DFT results

At the hybrid DFT (HSE06) level, Ag3GeS4 [I-42m] shows a heat of formation of -0.19 eV atom⁻¹.
At the PET-OMat-S (machine-learned potential) level, In2Ga2PNAs2 [Pm] shows a heat of formation of -0.17 eV atom⁻¹.
At the DFT-LDA level, CsKLiInCl₆ [P3m1] (remark: doubtful: it includes the strain energy of another functional's geometry) shows a heat of formation of -1.81 eV atom⁻¹.
According to PET-MAD-S 1.6 (machine-learned potential), ordered Mg₀.₅Hg₀.₂₅Zn₀.₂₅Te [P4̄m2] has a heat of formation of -0.73 eV atom⁻¹.